At the G0W0@ωB97X-D3(BJ)//ωB97X-D3(BJ) level, gaseous SiCl2(NH2)2 (name: diaminodichlorosilane) (remark: not checked against measurements) shows an ionization energy of occupied level 11, counted from the highest, degenerate levels grouped of 24.9 eV, an ionization energy of occupied level 12, counted from the highest, degenerate levels grouped of 25.4 eV, an ionization energy of occupied level 13, counted from the highest, degenerate levels grouped of 27.2 eV and an ionization energy of occupied level 14, counted from the highest, degenerate levels grouped of 27.8 eV.